DFT results

compound & space group & theory & result \\
\hline
Mg4RuAg3 & P4/mmm & PET-OMat-S (machine-learned potential) & E$_{f}$ -0.14 eV atom⁻¹ \\
Ge3S2Se2Te2 & P3m1 & rev-vdW-DF2 & V/N 23.2 Å³/atom \\